Relaxed structures from a DFT study of B on Si's site next to a vacancy of Si in SiC (P63mc)

They can include metastable forms and reference structures, such as a clean host or a free molecule. Learned potentials proposed many of the starting structures, and made any amorphous part.

A periodic cell (BC200Si198, charge -1), relaxed in HSE06:
399
Lattice="15.3638 0 0 -7.6819 13.3055 0 0 0 20.1123" pbc="T T T"
Si -0.001 0 0
Si 3.072 0 0.001
Si 6.145 0.002 0.002
Si 9.217 0.002 0.001
Si 12.289 0.004 0.005
Si 1.536 2.662 -0.001
Si 4.61 2.662 0.002
Si 7.681 2.663 0.001
Si 10.753 2.662 0.001
Si 13.824 2.661 0.002
Si -0.001 5.323 -0.002
Si 3.073 5.323 0
Si 6.145 5.323 0.001
Si 9.217 5.323 0
Si 12.289 5.322 -0.002
Si 1.536 7.985 0
Si 4.609 7.984 0.001
Si 7.682 7.983 0.003
Si 10.751 7.983 0
Si -6.147 10.644 0.001
Si -3.074 10.645 0.001
Si -0.001 10.646 0
Si 3.072 10.647 0.001
Si 6.145 10.646 0.002
C 3.072 0 1.886
C 6.145 0.003 1.888
C 9.217 0.002 1.884
C 12.288 0.007 1.892
C 15.362 0 1.885
C 1.537 2.662 1.884
C 4.61 2.661 1.887
C 7.68 2.663 1.882
C 10.75 2.664 1.884
C 13.823 2.661 1.889
C 0 5.324 1.883
C 3.072 5.323 1.885
C 6.145 5.323 1.886
C 9.215 5.322 1.883
C 12.289 5.323 1.882
C -1.536 7.985 1.881
C 1.536 7.985 1.885
C 4.609 7.985 1.886
C 7.682 7.983 1.889
C 10.749 7.983 1.884
C -6.147 10.645 1.887
C -3.074 10.645 1.886
C -0.001 10.646 1.885
C 3.072 10.647 1.886
C 6.144 10.647 1.888
Si 0 1.775 2.512
Si 3.074 1.775 2.517
Si 6.15 1.778 2.525
Si 9.214 1.778 2.519
Si 12.28 1.784 2.531
Si -1.537 4.438 2.511
Si 1.536 4.436 2.515
Si 4.61 4.436 2.517
Si 7.682 4.435 2.523
Si 10.749 4.436 2.518
Si -3.075 7.1 2.508
Si -0.001 7.097 2.514
Si 3.073 7.097 2.516
Si 6.145 7.096 2.518
Si 9.216 7.089 2.527
Si -4.611 9.755 2.518
Si -1.537 9.758 2.515
Si 1.536 9.76 2.516
Si 4.608 9.759 2.517
Si 7.68 9.757 2.519
Si -6.147 12.419 2.517
Si -3.073 12.419 2.518
Si 0 12.421 2.517
Si 3.07 12.423 2.52
Si 6.142 12.423 2.52
C 0.003 1.774 4.399
C 3.075 1.775 4.407
C 6.154 1.78 4.417
C 9.212 1.777 4.4
C 12.271 1.793 4.432
C -1.534 4.44 4.398
C 1.537 4.436 4.406
C 4.609 4.436 4.406
C 7.68 4.435 4.407
C 10.749 4.442 4.401
C -3.073 7.104 4.391
C 0.001 7.097 4.405
C 3.072 7.098 4.406
C 6.144 7.097 4.407
C 9.215 7.083 4.42
C -4.611 9.753 4.408
C -1.536 9.758 4.405
C 1.536 9.76 4.407
C 4.607 9.76 4.408
C 7.679 9.757 4.41
C -6.147 12.418 4.408
C -3.072 12.418 4.408
C 0 12.42 4.406
C 3.071 12.424 4.409
C 6.139 12.426 4.412
Si -0.002 0.003 5.031
Si 3.073 0 5.03
Si 6.148 0.006 5.033
Si 9.216 0.01 5.034
Si 12.282 0.016 5.04
Si 1.538 2.662 5.03
Si 4.616 2.662 5.033
Si 13.818 2.672 5.02
Si 0 5.323 5.029
Si 3.075 5.323 5.029
Si 6.149 5.32 5.032
Si 12.286 5.317 5.008
Si -1.539 7.982 5.027
Si 1.537 7.986 5.028
Si 4.61 7.985 5.029
Si 7.683 7.977 5.035
Si 10.751 7.972 5.033
Si -3.074 10.642 5.029
Si -0.001 10.648 5.028
Si 6.143 10.649 5.031
Si 9.217 10.642 5.03
Si 3.072 10.65 5.03
Si 7.697 2.673 5.071
Si 10.726 2.694 5.075
Si 9.214 5.299 5.076
C -3.07 5.486 6.842
C 6.154 0.009 6.916
C 12.272 0.028 6.923
C -1.361 2.579 6.857
C 1.56 2.663 6.916
C 4.627 2.663 6.916
C 10.431 2.661 6.918
C 0.012 5.327 6.915
C 3.078 5.325 6.915
C 6.142 5.324 6.913
C -1.531 7.986 6.913
C 1.54 7.987 6.915
C 4.609 7.985 6.914
C 7.683 7.967 6.918
C 10.745 7.96 6.917
C -3.073 10.638 6.915
C -0.001 10.645 6.913
C 3.072 10.649 6.915
C 6.14 10.649 6.917
C 9.219 10.638 6.915
C -7.678 13.298 6.917
C -4.606 13.304 6.915
C 1.529 13.3 6.915
C 7.75 2.711 6.951
C 9.202 5.203 6.956
Si 1.539 0.888 7.543
Si 4.617 0.891 7.541
Si 7.699 0.927 7.54
Si 6.184 3.549 7.541
Si 3.094 3.55 7.543
B 9.188 3.554 7.544
Si 10.714 6.139 7.548
Si -1.523 6.2 7.549
Si 1.544 6.213 7.543
Si 4.616 6.209 7.542
Si 7.702 6.168 7.54
Si -3.079 8.854 7.541
Si 0.002 8.873 7.542
Si 3.076 8.875 7.543
Si 6.149 8.865 7.543
Si 9.216 8.856 7.541
Si -4.608 11.528 7.541
Si -1.534 11.537 7.541
Si 1.534 11.537 7.543
Si 4.601 11.547 7.545
Si 7.683 11.525 7.544
Si 10.726 0.935 7.559
Si 13.816 0.882 7.556
Si 0.025 3.565 7.555
C 9.203 3.548 9.313
C 1.538 0.886 9.436
C 4.61 0.887 9.434
C 7.681 0.885 9.433
C 10.748 0.879 9.44
C 13.83 0.878 9.439
C 0.012 3.55 9.439
C 3.078 3.549 9.436
C 6.143 3.551 9.434
C -1.53 6.209 9.435
C 1.539 6.21 9.436
C 4.609 6.211 9.435
C 7.678 6.207 9.434
C 10.751 6.203 9.433
C -3.074 8.865 9.434
C 0.001 8.87 9.435
C 3.073 8.872 9.435
C 6.145 8.87 9.435
C 9.217 8.867 9.434
C -4.609 11.529 9.434
C -1.537 11.53 9.434
C 1.535 11.529 9.436
C 4.608 11.533 9.437
C 7.683 11.527 9.436
C 12.292 3.535 9.612
Si 6.15 0.003 10.05
Si -1.521 2.65 10.046
Si 7.704 2.676 10.014
Si 10.708 2.67 9.994
Si -3.076 5.332 10.041
Si 9.214 5.285 10.014
Si 10.752 7.972 10.047
Si 3.076 -0.001 10.053
Si 9.213 0.001 10.052
Si 12.284 0.004 10.056
Si 1.544 2.661 10.056
Si 4.617 2.663 10.052
Si 0.002 5.322 10.059
Si 3.076 5.323 10.055
Si 6.149 5.32 10.051
Si -1.536 7.982 10.052
Si 1.538 7.984 10.055
Si 4.61 7.983 10.054
Si 7.682 7.974 10.05
Si -3.072 10.641 10.052
Si -0.001 10.645 10.054
Si 3.071 10.646 10.055
Si 6.144 10.643 10.054
Si 9.219 10.639 10.053
Si -7.679 13.301 10.055
C 6.145 -0.001 11.94
C 12.29 0 11.942
C -1.528 2.657 11.946
C 1.54 2.659 11.944
C 4.61 2.66 11.941
C 7.685 2.663 11.923
C 10.742 2.662 11.922
C -3.072 5.326 11.943
C 0.002 5.322 11.944
C 3.073 5.322 11.943
C 6.144 5.322 11.941
C 9.216 5.314 11.922
C -1.536 7.983 11.941
C 1.537 7.983 11.943
C 4.609 7.984 11.942
C 7.681 7.982 11.94
C 10.754 7.981 11.938
C -6.145 10.642 11.941
C -3.073 10.642 11.941
C -0.001 10.644 11.942
C 3.072 10.644 11.943
C 6.145 10.644 11.942
C -7.68 13.303 11.943
C -4.609 13.304 11.942
C 1.534 13.303 11.942
Si 0.004 1.771 12.572
Si 3.076 1.773 12.569
Si 6.152 1.777 12.558
Si 9.214 1.777 12.559
Si 12.283 1.78 12.553
Si -1.538 4.433 12.565
Si 1.538 4.434 12.57
Si 4.611 4.434 12.568
Si 7.685 4.431 12.558
Si 10.75 4.431 12.553
Si -3.074 7.096 12.568
Si 0 7.096 12.57
Si 3.073 7.096 12.569
Si 6.146 7.094 12.567
Si 9.217 7.086 12.556
Si -4.61 9.753 12.567
Si -1.537 9.757 12.568
Si 1.536 9.758 12.569
Si 4.609 9.757 12.569
Si 7.682 9.754 12.568
Si -6.144 12.416 12.569
Si -3.071 12.418 12.567
Si 0 12.419 12.568
Si 3.071 12.42 12.568
Si 6.144 12.419 12.569
C 0.002 1.772 14.465
C 3.073 1.773 14.463
C 6.147 1.774 14.456
C 9.216 1.774 14.458
C 12.289 1.776 14.454
C -1.536 4.435 14.46
C 1.537 4.434 14.463
C 4.609 4.435 14.462
C 7.681 4.434 14.456
C 10.754 4.435 14.454
C -3.073 7.097 14.462
C 0 7.096 14.463
C 3.073 7.096 14.463
C 6.145 7.096 14.461
C 9.218 7.094 14.455
C -4.61 9.756 14.461
C -1.537 9.757 14.462
C 1.536 9.757 14.463
C 4.609 9.757 14.463
C 7.681 9.757 14.462
C -6.145 12.417 14.463
C -3.073 12.418 14.461
C -0.001 12.418 14.462
C 3.072 12.418 14.462
C 6.145 12.419 14.462
Si 0 -0.001 15.084
Si 3.073 -0.001 15.083
Si 6.145 0.001 15.08
Si 9.217 0.002 15.08
Si 12.29 0.003 15.079
Si 1.537 2.66 15.084
Si 4.611 2.66 15.08
Si 7.682 2.661 15.078
Si 10.753 2.662 15.076
Si 13.825 2.66 15.078
Si -0.001 5.321 15.082
Si 3.073 5.322 15.083
Si 6.147 5.321 15.079
Si 9.218 5.32 15.076
Si 12.289 5.321 15.078
Si -1.537 7.983 15.082
Si 1.536 7.983 15.083
Si 4.61 7.983 15.083
Si 7.682 7.981 15.079
Si 10.753 7.981 15.079
Si -6.146 10.643 15.082
Si -3.074 10.644 15.082
Si -0.001 10.645 15.082
Si 3.073 10.645 15.083
Si 6.145 10.645 15.083
C -0.001 0 16.97
C 3.072 0 16.97
C 6.145 0.001 16.968
C 9.217 0.001 16.968
C 12.29 0.001 16.967
C -1.538 2.661 16.967
C 1.536 2.661 16.97
C 4.609 2.661 16.968
C 7.681 2.661 16.967
C 10.754 2.661 16.966
C -3.074 5.322 16.966
C -0.001 5.322 16.969
C 3.073 5.322 16.969
C 6.145 5.322 16.967
C 9.217 5.322 16.965
C -1.537 7.984 16.969
C 1.536 7.984 16.969
C 4.609 7.984 16.97
C 7.681 7.983 16.967
C 10.753 7.983 16.967
C -6.146 10.644 16.969
C -3.074 10.644 16.969
C -0.001 10.645 16.969
C 3.073 10.645 16.97
C 6.145 10.645 16.97
Si 1.536 0.887 17.599
Si 4.609 0.887 17.598
Si 7.681 0.888 17.597
Si 10.754 0.888 17.597
Si 13.826 0.888 17.598
Si -0.002 3.548 17.598
Si 3.073 3.548 17.598
Si 6.145 3.548 17.597
Si 9.217 3.548 17.596
Si 12.29 3.548 17.596
Si -1.538 6.209 17.596
Si 1.536 6.209 17.598
Si 4.609 6.209 17.598
Si 7.682 6.209 17.597
Si 10.753 6.209 17.596
Si -3.075 8.87 17.597
Si -0.001 8.871 17.598
Si 3.073 8.871 17.599
Si 6.146 8.871 17.599
Si 9.217 8.87 17.598
Si -4.61 11.531 17.599
Si -1.537 11.532 17.598
Si 1.536 11.533 17.598
Si 4.609 11.534 17.599
Si 7.681 11.531 17.599
C 1.535 0.887 19.491
C 4.608 0.888 19.49
C 7.681 0.888 19.489
C 10.754 0.888 19.489
C 13.826 0.888 19.491
C -0.002 3.548 19.49
C 3.073 3.549 19.49
C 6.144 3.549 19.489
C 9.217 3.549 19.488
C 12.29 3.548 19.488
C -1.537 6.21 19.488
C 1.536 6.21 19.489
C 4.609 6.21 19.49
C 7.681 6.21 19.489
C 10.753 6.21 19.487
C -3.075 8.87 19.49
C 0 8.872 19.489
C 3.072 8.872 19.49
C 6.145 8.872 19.491
C 9.216 8.871 19.489
C -4.61 11.532 19.49
C -1.538 11.533 19.49
C 1.536 11.533 19.489
C 4.608 11.535 19.492
C 7.681 11.532 19.491
Si -1.537 7.984 20.11

A periodic cell (BC200Si198, charge -2, net moment 3 μB), relaxed in HSE06:
399
Lattice="15.3638 0 0 -7.6819 13.3055 0 0 0 20.1123" pbc="T T T"
Si 0 0.001 0.002
Si 3.073 0.002 0.004
Si 6.146 0 0.003
Si 9.22 0 0.003
Si 12.293 0.004 0.007
Si -1.535 2.662 0.005
Si 1.537 2.662 0.002
Si 4.609 2.661 0.004
Si 7.683 2.662 0.002
Si 10.758 2.661 0.006
Si -3.071 5.321 0.003
Si 0 5.321 0.004
Si 3.072 5.322 0.003
Si 6.146 5.322 0.002
Si 9.22 5.322 0.002
Si -4.609 7.983 0.001
Si -1.534 7.981 0.004
Si 1.536 7.982 0.005
Si 4.609 7.984 0.003
Si 7.682 7.984 0.002
Si -6.145 10.645 0.002
Si -3.072 10.644 0.003
Si 0.001 10.644 0.004
Si 3.073 10.646 0.004
Si 6.146 10.646 0.003
C 0.002 0 1.883
C 3.074 0.002 1.888
C 6.147 0 1.887
C 9.22 -0.001 1.886
C 12.294 0.006 1.892
C -1.532 2.663 1.885
C 1.539 2.663 1.882
C 4.609 2.661 1.888
C 7.682 2.662 1.884
C 10.759 2.66 1.889
C -3.071 5.322 1.884
C 0.001 5.321 1.885
C 3.073 5.322 1.887
C 6.146 5.322 1.886
C 9.219 5.322 1.885
C -4.609 7.983 1.883
C -1.532 7.981 1.886
C 1.536 7.982 1.89
C 4.609 7.984 1.887
C 7.682 7.984 1.886
C -6.144 10.645 1.886
C -3.071 10.644 1.887
C 0.001 10.644 1.888
C 3.074 10.646 1.889
C 6.146 10.646 1.887
Si 0.004 1.776 2.522
Si 3.068 1.778 2.528
Si 6.146 1.775 2.521
Si 9.221 1.775 2.521
Si 12.301 1.783 2.539
Si -1.534 4.434 2.529
Si 1.534 4.433 2.526
Si 4.609 4.435 2.52
Si 7.684 4.435 2.52
Si 10.757 4.435 2.523
Si -3.071 7.095 2.518
Si 0 7.087 2.531
Si 3.072 7.095 2.521
Si 6.146 7.096 2.518
Si 9.22 7.095 2.519
Si -4.608 9.756 2.519
Si -1.535 9.753 2.522
Si 1.537 9.756 2.522
Si 4.61 9.759 2.519
Si 7.683 9.759 2.518
Si -6.146 12.42 2.52
Si -3.073 12.419 2.52
Si 0.003 12.419 2.521
Si 3.077 12.423 2.524
Si 6.147 12.423 2.522
C 0.009 1.774 4.395
C 3.066 1.779 4.417
C 6.145 1.775 4.409
C 9.22 1.775 4.4
C 12.31 1.79 4.431
C -1.534 4.439 4.407
C 1.537 4.433 4.408
C 4.609 4.435 4.407
C 7.682 4.436 4.408
C 10.753 4.437 4.403
C -3.073 7.097 4.396
C 0.002 7.081 4.422
C 3.074 7.096 4.408
C 6.146 7.097 4.407
C 9.218 7.096 4.407
C -4.609 9.756 4.407
C -1.534 9.751 4.41
C 1.539 9.755 4.411
C 4.611 9.759 4.408
C 7.682 9.759 4.407
C -6.144 12.418 4.406
C -3.073 12.418 4.409
C 0.003 12.418 4.409
C 3.079 12.424 4.412
C 6.148 12.422 4.409
Si 0.002 0.011 5.036
Si 3.07 0.005 5.034
Si 6.147 0 5.032
Si 9.223 0.007 5.037
Si 12.3 0.018 5.043
Si 4.604 2.66 5.035
Si 7.687 2.66 5.036
Si 3.068 5.318 5.034
Si 6.145 5.321 5.032
Si 9.223 5.32 5.036
Si 12.292 5.308 5.045
Si -4.604 7.978 5.034
Si -1.536 7.968 5.04
Si 1.533 7.975 5.037
Si 4.608 7.983 5.031
Si 7.683 7.984 5.031
Si -6.144 10.646 5.031
Si -3.071 10.641 5.032
Si 0 10.642 5.033
Si 3.075 10.649 5.033
Si 6.147 10.651 5.032
Si -1.509 2.688 5.088
Si 1.519 2.67 5.073
Si 10.771 2.673 5.058
Si -0.001 5.294 5.081
C 3.066 0.009 6.917
C 6.145 -0.001 6.916
C 12.31 0.025 6.922
C -1.215 2.648 6.911
C 10.638 2.607 6.882
C 4.594 2.664 6.917
C 7.665 2.667 6.919
C 3.075 5.323 6.914
C 6.141 5.325 6.916
C 9.208 5.327 6.917
C -3.082 5.453 6.87
C -1.525 7.959 6.921
C 1.534 7.966 6.919
C 4.608 7.984 6.915
C 7.678 7.986 6.916
C 10.744 7.988 6.917
C -6.145 10.644 6.914
C -3.072 10.638 6.916
C 0 10.637 6.916
C 3.077 10.647 6.917
C 6.146 10.647 6.916
C -7.674 13.294 6.915
C 1.538 13.298 6.92
C 1.472 2.711 6.951
C 0.011 5.203 6.957
Si 1.516 0.927 7.537
Si 4.603 0.891 7.539
Si 7.687 0.892 7.54
Si 10.772 0.914 7.548
Si 13.855 0.943 7.549
B 0.024 3.547 7.538
Si 3.034 3.547 7.539
Si 6.133 3.548 7.542
Si 9.231 3.553 7.547
Si -1.517 6.126 7.547
Si 1.51 6.165 7.539
Si 4.602 6.207 7.541
Si 7.68 6.209 7.542
Si 10.758 6.191 7.546
Si -3.067 8.849 7.539
Si -0.002 8.855 7.541
Si 3.068 8.865 7.542
Si 6.143 8.874 7.542
Si 9.218 8.872 7.541
Si -4.611 11.536 7.54
Si -1.536 11.528 7.54
Si 1.536 11.531 7.542
Si 7.685 11.537 7.541
Si 4.616 11.552 7.542
C 0.012 3.548 9.311
C 1.536 0.886 9.432
C 4.608 0.887 9.434
C 7.681 0.887 9.435
C 10.751 0.882 9.438
C 13.831 0.882 9.435
C 6.14 3.549 9.436
C 3.074 3.55 9.433
C 9.207 3.551 9.438
C -1.534 6.206 9.436
C 1.539 6.208 9.433
C 4.608 6.211 9.435
C 7.678 6.211 9.436
C 10.746 6.214 9.436
C -3.073 8.867 9.434
C 0 8.868 9.435
C 3.072 8.871 9.435
C 6.144 8.872 9.435
C 9.216 8.873 9.436
C -4.609 11.531 9.434
C -1.537 11.53 9.434
C 1.535 11.529 9.436
C 4.609 11.534 9.436
C 7.682 11.531 9.435
C 12.284 3.548 9.574
Si -0.001 0.007 10.047
Si 3.066 0.004 10.047
Si 12.296 0.01 10.048
Si -1.512 2.683 9.975
Si 1.508 2.679 10.009
Si 4.601 2.664 10.048
Si 10.756 2.665 10.03
Si -0.002 5.285 10.008
Si 3.067 5.32 10.048
Si 12.29 5.317 10.028
Si -1.536 7.969 10.045
Si 1.535 7.974 10.047
Si -3.074 10.64 10.049
Si 6.144 0.001 10.05
Si 9.221 0.001 10.05
Si 7.68 2.664 10.051
Si 6.143 5.322 10.052
Si 9.219 5.321 10.052
Si 4.607 7.983 10.052
Si 7.681 7.984 10.052
Si 10.753 7.98 10.05
Si -6.147 10.646 10.051
Si 0 10.64 10.051
Si 3.074 10.646 10.051
Si 6.145 10.648 10.051
C 0.001 -0.001 11.94
C 3.072 0 11.938
C 6.144 -0.001 11.941
C 12.291 0.001 11.939
C -1.526 2.663 11.916
C 1.532 2.664 11.921
C 4.607 2.661 11.94
C 7.678 2.66 11.943
C 10.744 2.657 11.942
C -3.075 5.331 11.942
C 0.001 5.315 11.921
C 3.073 5.322 11.94
C 6.144 5.322 11.942
C 9.216 5.323 11.943
C -4.611 7.986 11.942
C -1.537 7.983 11.938
C 1.536 7.982 11.939
C 4.608 7.984 11.942
C 7.681 7.984 11.942
C -6.146 10.645 11.942
C -3.073 10.644 11.94
C -0.001 10.643 11.941
C 3.072 10.645 11.941
C 6.145 10.645 11.942
C 1.533 13.304 11.942
Si 12.297 1.785 12.546
Si -1.537 4.431 12.546
Si -0.002 1.781 12.553
Si 3.064 1.778 12.555
Si 6.143 1.774 12.566
Si 9.217 1.774 12.567
Si 1.53 4.432 12.554
Si 4.606 4.435 12.565
Si 7.682 4.434 12.566
Si 10.758 4.433 12.558
Si -3.073 7.095 12.565
Si -0.002 7.085 12.553
Si 3.071 7.094 12.565
Si 6.145 7.096 12.567
Si 9.219 7.095 12.566
Si -4.61 9.757 12.566
Si -1.536 9.754 12.564
Si 1.536 9.755 12.565
Si 4.609 9.759 12.566
Si 7.681 9.759 12.567
Si -6.148 12.421 12.565
Si -3.075 12.419 12.565
Si -0.001 12.418 12.566
Si 3.074 12.422 12.565
Si 6.146 12.423 12.564
C 0.001 1.774 14.456
C 3.071 1.775 14.455
C 6.144 1.773 14.462
C 9.215 1.773 14.464
C 12.293 1.776 14.452
C -1.536 4.435 14.452
C 1.536 4.435 14.455
C 4.609 4.435 14.461
C 7.681 4.435 14.462
C 10.754 4.436 14.459
C -3.073 7.099 14.463
C 0 7.094 14.455
C 3.073 7.096 14.461
C 6.145 7.097 14.462
C 9.218 7.097 14.462
C -4.61 9.758 14.462
C -1.537 9.757 14.461
C 1.536 9.757 14.461
C 4.609 9.758 14.462
C 7.682 9.758 14.462
C -6.146 12.419 14.461
C -3.073 12.418 14.461
C -0.001 12.418 14.462
C 3.072 12.419 14.461
C 6.146 12.419 14.46
Si 0 0.003 15.078
Si 3.072 0.002 15.078
Si 6.145 0 15.081
Si 9.218 0 15.082
Si 12.292 0.004 15.076
Si -1.536 2.663 15.073
Si 1.534 2.661 15.076
Si 4.607 2.66 15.078
Si 7.681 2.66 15.082
Si 10.756 2.661 15.075
Si -3.072 5.321 15.075
Si -0.002 5.32 15.074
Si 3.07 5.321 15.078
Si 6.145 5.321 15.081
Si 9.22 5.321 15.08
Si -4.608 7.984 15.081
Si -1.536 7.982 15.078
Si 1.534 7.981 15.078
Si 4.608 7.983 15.081
Si 7.682 7.984 15.081
Si -6.145 10.646 15.081
Si -3.073 10.644 15.081
Si -0.001 10.644 15.081
Si 3.072 10.646 15.081
Si 6.145 10.646 15.081
C 0 0.001 16.967
C 3.073 0.001 16.967
C 6.146 0 16.969
C 9.219 0 16.97
C 12.291 0.001 16.966
C -1.536 2.662 16.964
C 1.537 2.662 16.966
C 4.609 2.661 16.967
C 7.682 2.661 16.97
C 10.755 2.661 16.966
C -3.072 5.322 16.966
C 0 5.322 16.965
C 3.072 5.322 16.967
C 6.145 5.322 16.969
C 9.218 5.322 16.968
C -4.609 7.984 16.969
C -1.535 7.983 16.968
C 1.536 7.983 16.967
C 4.609 7.984 16.969
C 7.682 7.984 16.969
C -6.145 10.645 16.969
C -3.072 10.644 16.969
C 0 10.644 16.969
C 3.073 10.645 16.97
C 6.145 10.645 16.969
Si 1.536 0.888 17.597
Si 4.609 0.887 17.598
Si 7.682 0.887 17.599
Si 10.756 0.888 17.598
Si 13.828 0.889 17.597
Si 0 3.548 17.596
Si 3.072 3.548 17.597
Si 6.145 3.548 17.599
Si 9.22 3.548 17.598
Si 12.292 3.548 17.596
Si -1.536 6.208 17.597
Si 1.535 6.209 17.597
Si 4.608 6.209 17.598
Si 7.682 6.209 17.598
Si 10.756 6.208 17.597
Si -3.071 8.87 17.598
Si 0 8.87 17.599
Si 3.072 8.87 17.599
Si 6.145 8.871 17.599
Si 9.219 8.871 17.598
Si -4.609 11.532 17.598
Si -1.536 11.531 17.599
Si 1.537 11.532 17.599
Si 4.609 11.534 17.599
Si 7.682 11.533 17.598
C 1.537 0.888 19.489
C 4.61 0.887 19.491
C 7.683 0.887 19.491
C 10.756 0.888 19.491
C 13.828 0.888 19.489
C 0.001 3.548 19.488
C 3.074 3.549 19.488
C 6.145 3.548 19.49
C 9.22 3.548 19.491
C 12.292 3.548 19.488
C -1.535 6.209 19.489
C 1.537 6.209 19.489
C 4.609 6.21 19.49
C 7.682 6.209 19.49
C 10.756 6.209 19.489
C -3.071 8.87 19.491
C 0.001 8.87 19.49
C 3.072 8.871 19.492
C 6.146 8.871 19.491
C 9.219 8.871 19.489
C -4.608 11.532 19.491
C -1.535 11.531 19.491
C 1.537 11.531 19.491
C 4.609 11.534 19.492
C 7.683 11.532 19.489
